| compound | space group | system | method | remark | result |
|---|---|---|---|---|---|
| monoclinic HfO2 | P21/c | N on O's site next to Ta on Hf's site, in its lowest form at each charge | DD-r2SCAN | the pair may not be bound; the supercell may bias an open shell's anisotropy; not checked against measurements | lowest principal value of the force dipole tensor at defect charge q = +3, Fermi level at the top of the valence band (positive when it dilates the crystal) -6.5 eV; middle eigenvalue of the elastic dipole tensor, charge state +3, EF at the valence band maximum (positive for lattice expansion) 0.3 eV; largest principal value of the elastic dipole tensor in charge state +3 with the Fermi level at the VBM (positive for lattice expansion) 9.0 eV |
| α-GaN | - | complex formed by a H interstitial defect and a Sn dopant on a Ga site, in its lowest form at each charge | DD-r2SCAN | the pair may not be bound; not checked against measurements | lowest principal value of the force dipole tensor at defect charge q = +2, Fermi level at the top of the valence band (positive when it dilates the crystal) 10.7 eV; middle eigenvalue of the elastic dipole tensor, charge state +2, EF at the valence band maximum (positive for lattice expansion) 14.2 eV; largest principal value of the elastic dipole tensor in charge state +2 with the Fermi level at the VBM (positive for lattice expansion) 18.4 eV |
| wurtzite AlN | - | complex formed by a Zn dopant on an Al site and a Mg dopant on an Al site, in its lowest form at each charge | r2SCAN | the spin is unsure; not checked against measurements | lowest principal value of the force dipole tensor at defect charge q = +1, Fermi level at the top of the valence band (positive when it dilates the crystal) 9.1 eV; middle eigenvalue of the elastic dipole tensor, charge state +1, EF at the valence band maximum (positive for lattice expansion) 10.7 eV; largest principal value of the elastic dipole tensor in charge state +1 with the Fermi level at the VBM (positive for lattice expansion) 12.7 eV |
| alpha-Al2O3 | R-3c | Hf on Al's site next to interstitial H, in its lowest form at each charge | DD-r2SCAN | the supercell may bias an open shell's anisotropy; not checked against measurements | lowest principal value of the force dipole tensor at defect charge q = -1, Fermi level at the top of the valence band (positive when it dilates the crystal) 11.5 eV; middle eigenvalue of the elastic dipole tensor, charge state -1, EF at the valence band maximum (positive for lattice expansion) 32.3 eV; largest principal value of the elastic dipole tensor in charge state -1 with the Fermi level at the VBM (positive for lattice expansion) 35.9 eV |
| low quartz (O2Si) | - | complex formed by a Ge dopant on a Si site and a F dopant on an O site, in its lowest form at each charge | HSE06 | the supercell may bias an open shell's anisotropy; not checked against measurements | minimum principal component of the elastic dipole tensor for q = 0 (positive = expansive) 2.3 eV; median of the three elastic dipole tensor eigenvalues for the defect with charge 0 (positive when the crystal tends to expand) 4.1 eV; elastic dipole tensor, max. principal value (q = 0, > 0 for expansion) 7.0 eV |